Simulation summary

HSE06-D3(BJ)//r2SCAN+rVV10 with a ωB97M-V cluster correction run on α-cristobalite SiO2(101) with 4.9 Si-H per nm², etch step (*O)3SiH + HF(g) + NH3(g) → (*O)2SiHF + *OH + NH3(g) (HF breaking the Si-O back bond, with NH3 as the proton's relay), 1.63 nm² cell (remark: r2SCAN+rVV10 missed its lab check on barriers; a higher saddle may lie on the way; the saddle covers only a later part of the step; the saddle covers only part of the step) finished: reverse barrier (from the adsorbed products) = 0.17 eV
RPBE//r2SCAN+rVV10 run on (2×1)-reconstructed Si(100) carrying one Cl on every dimer atom, etch step (*Ge)2(*SiCl)SiCl + Cl(g) → (*Ge)2SiCl2 + *SiCl• (Cl• breaking the Si-Si dimer bond; Ge in place of two of the site's Si neighbours), 1.18 nm² cell (remark: r2SCAN+rVV10 missed its lab check on barriers; its electronic state is in doubt; other bonds change too; semilocal DFT tends to lower or remove radicals' barriers; the etchant has already bound at the start; the path was followed in a higher electronic state; the saddle covers only part of the step; the saddle may be that of another motion) finished: reverse barrier = 0.20 eV